Cd in 10 nm of Ga17In19N36
functional: VASP (HSE06 on PBE+U geometries)
decimal logarithm of the non-radiative Shockley–Read–Hall lifetime: -5.11 s

Ga$_{21}$In$_{15}$N$_{36}$:Hg (400 nm thick, background doping 1e18 cm⁻³)
functional: VASP (PBE+U)
decimal logarithm of the non-radiative Shockley–Read–Hall lifetime: -6.20 s
V$_{oc}$: 1.51 V